Computed values

orthorhombic YPdZn in Pnma, r2SCAN cell and atomic positions, with c > a > b by LAK + Boltzmann transport with a constant mean free path (remark: the same calculation in r2SCAN missed its lab check; so anisotropic that a polycrystal's value can lie far from the mean) => effective carrier density derived from the magnitude of the averaged Hall coefficient at 295 K 2.83 ×10²² cm⁻³, 295 K Hall mobility per nm of MFP 1.36 cm²/(V s)
cubic Y₄PtGa₁₂ in Im3̄m, r²SCAN geometry by r2SCAN + Boltzmann transport with a constant mean free path (remark: this method missed its lab check; the bands' parts of the mean Hall coefficient nearly cancel, so unequal scattering could change even its sign) => effective carrier density derived from the magnitude of the averaged Hall coefficient at 295 K 1.43 ×10²² cm⁻³, 295 K Hall mobility per nm of MFP 1.65 cm²/(V s)
orthorhombic Lu₃Ge₄ in Cmcm, r²SCAN geometry, a < b < c setting by HSE06 + Boltzmann transport with a constant mean free path (remark: the same calculation in r2SCAN missed its lab check) => effective carrier density derived from the magnitude of the averaged Hall coefficient at 295 K 1.02 ×10²² cm⁻³, 295 K Hall mobility per nm of MFP 2.28 cm²/(V s)
orthorhombic Pt₃Si, r2SCAN-optimized geometry with lattice parameters c < a < b by HSE06 + Boltzmann transport with a constant mean free path (remark: the same calculation in r2SCAN missed its lab check) => effective carrier density derived from the magnitude of the averaged Hall coefficient at 295 K 1.67 ×10²² cm⁻³, 295 K Hall mobility per nm of MFP 1.25 cm²/(V s)
tetragonal LaPt₂Ge₂ in P4/nmm, r²SCAN geometry by HSE06 + Boltzmann transport with a constant mean free path (remark: the same calculation in r2SCAN missed its lab check; so anisotropic that a polycrystal's value can lie far from the mean) => effective carrier density derived from the magnitude of the averaged Hall coefficient at 295 K 4.59 ×10²² cm⁻³, 295 K Hall mobility per nm of MFP 0.923 cm²/(V s)
tetragonal SrCu₂Si₂ in I4/mmm, r²SCAN geometry by PBEsol + Boltzmann transport with a constant mean free path (remark: the same calculation in r2SCAN missed its lab check) => effective carrier density derived from the magnitude of the averaged Hall coefficient at 295 K 17.6 ×10²² cm⁻³, 295 K Hall mobility per nm of MFP 0.285 cm²/(V s)
beta-PdH, r²SCAN geometry by HSE06 + Boltzmann transport with a constant mean free path (remark: the same calculation in r2SCAN missed its lab check; the lattice has imaginary phonons at 295 K in one or more functionals) => effective carrier density derived from the magnitude of the averaged Hall coefficient at 295 K 24.7 ×10²² cm⁻³, 295 K Hall mobility per nm of MFP 0.281 cm²/(V s)
orthorhombic SrAu₃Al₂ in Pnma, r2SCAN-optimized geometry with lattice parameters b < c < a by r2SCAN + Boltzmann transport with a constant mean free path (remark: this method missed its lab check; the bands' parts of the mean Hall coefficient nearly cancel, so unequal scattering could change even its sign) => effective carrier density derived from the magnitude of the averaged Hall coefficient at 295 K 1.52 ×10²² cm⁻³, 295 K Hall mobility per nm of MFP 1.84 cm²/(V s)
CrB-type HfAl in Cmcm, r2SCAN structure, axes a < c < b by r2SCAN + SOC + Boltzmann transport with a constant mean free path (remark: the same calculation in r2SCAN missed its lab check; so anisotropic that a polycrystal's value can lie far from the mean) => effective carrier density derived from the magnitude of the averaged Hall coefficient at 295 K 1.16 ×10²² cm⁻³, 295 K Hall mobility per nm of MFP 4.25 cm²/(V s)
Y2Al in Pnma, r2SCAN structure, axes b < a < c by LAK + Boltzmann transport with a constant mean free path (remark: the same calculation in r2SCAN missed its lab check) => effective carrier density derived from the magnitude of the averaged Hall coefficient at 295 K 3.86 ×10²² cm⁻³, 295 K Hall mobility per nm of MFP 0.630 cm²/(V s)
orthorhombic Ca₄Ni₄Ge₃ in Cmcm, r²SCAN geometry, a < b < c setting by HSE06 + Boltzmann transport with a constant mean free path (remark: the same calculation in r2SCAN missed its lab check; so anisotropic that a polycrystal's value can lie far from the mean) => effective carrier density derived from the magnitude of the averaged Hall coefficient at 295 K 0.399 ×10²² cm⁻³, 295 K Hall mobility per nm of MFP 7.04 cm²/(V s)
high-pressure monoclinic NbS₃, r2SCAN cell and atomic positions, with c > a > b by r2SCAN + Boltzmann transport with a constant mean free path (remark: this method missed its lab check; without dispersion, so weakly bound layers or chains may lie too far apart; so anisotropic that a polycrystal's value can lie far from the mean; numerically unsure, as it hardly conducts in one direction) => effective carrier density derived from the magnitude of the averaged Hall coefficient at 295 K 0.233 ×10²² cm⁻³
trigonal Pd₂In₃ in P3̄m1, r²SCAN geometry by PBEsol + Boltzmann transport with a constant mean free path (remark: the same calculation in r2SCAN missed its lab check) => effective carrier density derived from the magnitude of the averaged Hall coefficient at 295 K 2.58 ×10²² cm⁻³, 295 K Hall mobility per nm of MFP 1.64 cm²/(V s)
tetragonal YCoIn₅ in P4/mmm, r²SCAN geometry by r2SCAN + Boltzmann transport with a constant mean free path (remark: this method missed its lab check; the bands' parts of the mean Hall coefficient nearly cancel, so unequal scattering could change even its sign) => effective carrier density derived from the magnitude of the averaged Hall coefficient at 295 K 6.80 ×10²² cm⁻³, 295 K Hall mobility per nm of MFP 0.477 cm²/(V s)
hexagonal LaAuSn in P6₃mc, r²SCAN geometry by LAK + Boltzmann transport with a constant mean free path (remark: the same calculation in r2SCAN missed its lab check; its Fermi surface is small, so slight doping could change this greatly) => effective carrier density derived from the magnitude of the averaged Hall coefficient at 295 K 0.114 ×10²² cm⁻³, 295 K Hall mobility per nm of MFP 2.35 cm²/(V s)
tetragonal Pd₅HgSe in P4/mmm, r²SCAN geometry by LAK + Boltzmann transport with a constant mean free path (remark: the same calculation in r2SCAN missed its lab check) => effective carrier density derived from the magnitude of the averaged Hall coefficient at 295 K 0.908 ×10²² cm⁻³, 295 K Hall mobility per nm of MFP 2.73 cm²/(V s)
tetragonal In₄PbBi₃ in I4/mcm, r²SCAN geometry by LAK + Boltzmann transport with a constant mean free path (remark: the same calculation in r2SCAN missed its lab check; without dispersion, so weakly bound layers or chains may lie too far apart; so anisotropic that a polycrystal's value can lie far from the mean) => effective carrier density derived from the magnitude of the averaged Hall coefficient at 295 K 0.578 ×10²² cm⁻³, 295 K Hall mobility per nm of MFP 4.66 cm²/(V s)
hexagonal LuNiP in P6₃/mmc, r²SCAN geometry by r2SCAN + SOC + Boltzmann transport with a constant mean free path (remark: the same calculation in r2SCAN missed its lab check) => effective carrier density derived from the magnitude of the averaged Hall coefficient at 295 K 4.67 ×10²² cm⁻³, 295 K Hall mobility per nm of MFP 0.800 cm²/(V s)
hexagonal Ti₃AlC₂ in P6₃/mmc, r²SCAN geometry by r2SCAN + Boltzmann transport with a constant mean free path (remark: this method missed its lab check; so anisotropic that a polycrystal's value can lie far from the mean) => effective carrier density derived from the magnitude of the averaged Hall coefficient at 295 K 1.63 ×10²² cm⁻³, 295 K Hall mobility per nm of MFP 1.91 cm²/(V s)
orthorhombic Ba₂Cd₃Bi₄ in Cmce, DFT-r2SCAN optimised structure, a_0 < c_0 < b_0 by r2SCAN + SOC + Boltzmann transport with a constant mean free path (remark: the same calculation in r2SCAN missed its lab check; without dispersion, so weakly bound layers or chains may lie too far apart; the mean Hall coefficient's sign depends on the scattering that is assumed; may not be converged; so anisotropic that a polycrystal's value can lie far from the mean) => effective carrier density derived from the magnitude of the averaged Hall coefficient at 295 K 0.513 ×10²² cm⁻³, 295 K Hall mobility per nm of MFP 2.52 cm²/(V s)
Ir3Sn7 in Im-3m, r2SCAN structure by HSE06 + Boltzmann transport with a constant mean free path (remark: the same calculation in r2SCAN missed its lab check; its Fermi surface is small, so slight doping could change this greatly) => effective carrier density derived from the magnitude of the averaged Hall coefficient at 295 K 0.0147 ×10²² cm⁻³, 295 K Hall mobility per nm of MFP 12.2 cm²/(V s)
orthorhombic Ca₂InN in Cmcm, DFT-r2SCAN optimised structure, a_0 < c_0 < b_0 by r2SCAN + SOC + Boltzmann transport with a constant mean free path (remark: the same calculation in r2SCAN missed its lab check; so anisotropic that a polycrystal's value can lie far from the mean; numerically unsure, as it hardly conducts in one direction) => effective carrier density derived from the magnitude of the averaged Hall coefficient at 295 K 0.531 ×10²² cm⁻³
MAX-phase Nb₂GaC, r²SCAN geometry by LAK + Boltzmann transport with a constant mean free path (remark: the same calculation in r2SCAN missed its lab check; so anisotropic that a polycrystal's value can lie far from the mean) => effective carrier density derived from the magnitude of the averaged Hall coefficient at 295 K 16.3 ×10²² cm⁻³, 295 K Hall mobility per nm of MFP 0.286 cm²/(V s)
LaRh3 in P63/mmc, r2SCAN structure by r2SCAN + SOC + Boltzmann transport with a constant mean free path (remark: the same calculation in r2SCAN missed its lab check) => effective carrier density derived from the magnitude of the averaged Hall coefficient at 295 K 4.43 ×10²² cm⁻³, 295 K Hall mobility per nm of MFP 0.993 cm²/(V s)
orthorhombic Ta₃B₄ in Immm, r²SCAN geometry, a < b < c setting by LAK + Boltzmann transport with a constant mean free path (remark: the same calculation in r2SCAN missed its lab check) => effective carrier density derived from the magnitude of the averaged Hall coefficient at 295 K 4.37 ×10²² cm⁻³, 295 K Hall mobility per nm of MFP 1.33 cm²/(V s)
tetragonal LaNi₂Sn₂ in I4/mmm, r²SCAN geometry by r2SCAN + SOC + Boltzmann transport with a constant mean free path (remark: the same calculation in r2SCAN missed its lab check) => effective carrier density derived from the magnitude of the averaged Hall coefficient at 295 K 3.95 ×10²² cm⁻³, 295 K Hall mobility per nm of MFP 1.27 cm²/(V s)
tetragonal Ti₂ReB₂ in P4/mbm, r²SCAN geometry by r2SCAN + SOC + Boltzmann transport with a constant mean free path (remark: the same calculation in r2SCAN missed its lab check; so anisotropic that a polycrystal's value can lie far from the mean) => effective carrier density derived from the magnitude of the averaged Hall coefficient at 295 K 3.15 ×10²² cm⁻³, 295 K Hall mobility per nm of MFP 1.04 cm²/(V s)
Cu3Sn in P63/mmc, r2SCAN structure by LAK + Boltzmann transport with a constant mean free path (remark: the same calculation in r2SCAN missed its lab check) => effective carrier density derived from the magnitude of the averaged Hall coefficient at 295 K 3.75 ×10²² cm⁻³, 295 K Hall mobility per nm of MFP 1.69 cm²/(V s)
orthorhombic SrNbO₃ in Pnma, DFT-r2SCAN optimised structure, a_0 < c_0 < b_0 by r2SCAN + SOC + Boltzmann transport with a constant mean free path (remark: the same calculation in r2SCAN missed its lab check) => effective carrier density derived from the magnitude of the averaged Hall coefficient at 295 K 2.00 ×10²² cm⁻³, 295 K Hall mobility per nm of MFP 2.09 cm²/(V s)
cubic Li₂MgIn in Fm3̄m, r²SCAN geometry by LAK + Boltzmann transport with a constant mean free path (remark: the same calculation in r2SCAN missed its lab check) => effective carrier density derived from the magnitude of the averaged Hall coefficient at 295 K 5.27 ×10²² cm⁻³, 295 K Hall mobility per nm of MFP 1.02 cm²/(V s)
orthorhombic MgPd₂ in Pnma, r2SCAN cell and atomic positions, with c > a > b by HSE06 + Boltzmann transport with a constant mean free path (remark: the same calculation in r2SCAN missed its lab check; so anisotropic that a polycrystal's value can lie far from the mean) => effective carrier density derived from the magnitude of the averaged Hall coefficient at 295 K 2.10 ×10²² cm⁻³, 295 K Hall mobility per nm of MFP 1.69 cm²/(V s)
tetragonal Sc₂Au₂Sn in P4/mbm, r²SCAN geometry by r2SCAN + SOC + Boltzmann transport with a constant mean free path (remark: the same calculation in r2SCAN missed its lab check; so anisotropic that a polycrystal's value can lie far from the mean) => effective carrier density derived from the magnitude of the averaged Hall coefficient at 295 K 2.36 ×10²² cm⁻³, 295 K Hall mobility per nm of MFP 1.38 cm²/(V s)